TiSi2 (space group Fddd), boron in an interstitial position, most favorable position, B surrounded by 4 Si and 2 Ti atoms by r²SCAN → closest B-Si contact 2.00 Å, closest B-Ti contact 2.49 Å, distance between the B atom and the closest Si site of the perfect lattice 1.67 Å